crystal	space group	system	theory	magnetization M [μ_B/atom]
Pd3Co2Fe2	R3m	ε_biax = +2.4% in the (0001) plane, all other strains zero	HSE06	1.7